Task: estimate the AM05 result for tetragonal BaMg2Ni3 (P4/mmm).
Answer: calculated Eg 0.00 eV